Simulation summary

Task: estimate the HSE06 result for a Be_Ga center in beta-Ga₂O₃ [C2/m, monoclinic] (charge 0, spin 1/2, on the Ga site with 4 O at a mean 1.84 Å, about Cs symmetry, nucleus: Ga with 4 O at 1.83 to 1.87 Å, 3.36 Å from the atom with the most spin, mean of 2 alike) (remark: the isotropic part lacks core polarization).
Answer: ⁶⁹Ga A-tensor eigenvalue of least magnitude -1.99 MHz, ⁶⁹Ga principal hyperfine coupling constant (second largest in magnitude) -3.18 MHz and gallium-69 hyperfine parameter along the principal axis of strongest coupling -3.32 MHz

Q: What does HSE06 give for a Mg_Ga-V_As pair in zinc-blende GaAs (charge +1, spin 1/2, about C3v symmetry, nucleus: Ga with 4 As at 2.45 to 2.46 Å, 7.8 Å from the atom with the most spin, mean of 6 alike) (remark: this charge is never the stable one; not fully relaxed; rough, as it's sensitive to the k-mesh; the isotropic part lacks core polarization)?
A: The ⁶⁹Ga A-tensor eigenvalue of least magnitude is 12.1 MHz, the ⁶⁹Ga principal hyperfine coupling constant (second largest in magnitude) is 12.5 MHz and the gallium-69 hyperfine parameter along the principal axis of strongest coupling is 13.5 MHz.

Task: estimate the HSE06 result for a Pd_Ga center in alpha-GaN (charge +1, spin 1, about C3v symmetry, nucleus: Ga with 4 N at 1.93 to 2.00 Å, 3.23 Å from the atom with the most spin, mean of 3 alike) (remark: the isotropic part lacks core polarization).
Answer: ⁶⁹Ga A-tensor eigenvalue of least magnitude 5.82 MHz, ⁶⁹Ga principal hyperfine coupling constant (second largest in magnitude) 6.30 MHz and gallium-69 hyperfine parameter along the principal axis of strongest coupling 9.57 MHz